formula, symmetry, system, theory, theoretical electronic band gap [eV], observed
TaMoS3Se, Pmc21, "sheet, 2 layers", HSE06+D3(BJ), 0.0, -
Ge1 Pd1 Pt2 Si1 Ti1, P4mm, -, r²SCAN, 0.0, -
Al3 As5 In2, Cm, "(010) facet, 6.2 Å slab", HSE, 1.0, -
CoPd3Zn4, P4/mmm, -, PBEsol+DMFT, 0.0, -
α-MgCl2, R-3m, -, rSCAN, 6.5, band gap = 9.2 eV
As1 Ti1 Zr1, -, "(100) surface slab, thickness: approx. 8 Å", HSE, 0.0, -
Ag1 In1 Pt1 Sc1, -, "(110) surface slab, thickness ~12 Å, Hg replacing the outermost Ag atoms", HSE, 0.0, -
Bi3 Mn2, -, "(0001) surface slab, thickness: approx. 9 Å", HSE, 0.0, -
Pt1 Rh3, I4/mmm, "(100) facet, 9.5 Å slab", BEEF-vdW, 0.0, -
Hf2 In1 Zn1, P4/mmm, "(110) facet, 4.3 Å slab", HSE, 0.0, -
Co1 Pd1 Ti1 Zr1, P4mm, "(110) facet, 8.3 Å slab", HSE, 0.0, -
Al1 H1 P1 Rb1, P6_3mc, -, HSE, 3.0, -